First-principles data

| crystal | symmetry | case | method | remark | result |
|---|---|---|---|---|---|
| PdAs₂ | I4/mmm, #139 | V_As⁰ center, arsenic-rich, 27 atoms/cell | TPSS | doubtful: it includes the strain energy of another functional's geometry | E_f -0.25 eV |
| Mg₄HgTe₅ | I4̄, #82 | (100) surface plane, film thickness 15.3 Å | RPBE | - | electron affinity (EA) 4.66 eV |
| AlNiRuTi | P4mm, #99 | (110) surface plane, film thickness 6.5 Å | PET-OMat-S (machine-learned potential) | - | specific surface energy 1.92 J/m² |
| NbTaN₂ | - | (101̄0) surface slab, approx. thickness 10 Å, P instead of the outermost N | PBEsol | - | work function Φ 4.97 eV |
| Ir₄ScSr | F4̄3m, #216 | V_Sr⁰ center, relative to the pure elements, supercell of 24 atoms | SevenNet-0 (machine-learned potential) | - | E_f 2.50 eV |
| PtNa₂C₂ | P3̄m1, #164 | Naᵢ⁰ center, 30-atom supercell | r2SCAN | - | computed largest gap near E_F 0.367 eV; computed HOMO-LUMO gap 0.000 eV |
| Sn₂Au₂CuAg | Immm, #71 | (100) surface plane, film thickness 8.1 Å | PBE | - | specific surface energy 0.62 J/m² |
| K₂FCl | Pma2, #28 | - | PBE | - | m_e* 0.53 m0 |
| W₄VGe₃Si₇ | Cm, #8 | - | PBE | - | DOS near E_F (about ±0.4 eV) 0.242 states/eV per atom |
| Sb₃GaSeS₃Te₂ | - | free-standing 2D crystal | BLYP | doubtful | IP 4.64 eV |
| Ga₃PAs₂ | Imm2, #44 | (010) surface plane, film thickness 5.9 Å | HSE06@PBE | - | computed VBM–CBM gap 0.91 eV |
| ZrHfSe₂Te₂ | P2/m, #10 | free-standing 2D crystal, 2 monolayers | r2SCAN+D3(BJ) | - | cleavage energy 0.35 J/m² |
| Pt₃Ge | C2/m, #12 | (010) surface plane, film thickness 3.9 Å | PBEsol | - | DOS near E_F (about ±0.2 eV) 0.786 states/eV per atom |
| NaS₂ | I4̄2d, #122 | V_S⁰ center (2-fold site), sodium-rich, 24 atoms/cell | SevenNet-0 (machine-learned potential) | - | E_f -0.64 eV |
| AuLi₂CsS₂ | C2/m, #12 | - | PBE | doubtful | avg. distance from Au to its 2 NNs 2.343 Å |
| Pt2Si | I4/mmm | - | PET-OMAD-S (machine-learned potential) | doubtful | Voigt–Reuss–Hill shear modulus 40.39 GPa; Hill-averaged Young's modulus 114.2 GPa; elastic stiffness constant C11 285.3 GPa; elastic stiffness constant C12 174.8 GPa; elastic stiffness constant C13 204.4 GPa; elastic stiffness constant C33 260.1 GPa |